First-principles data

Task: estimate the revPBE result for CaZnOS (space group P63mc).
Answer: a-axis lattice constant 3.808 Å and unit cell dimension c 11.627 Å
In experiments on CaZnOS (P63mc), a = 3.755 Å (hexagonal).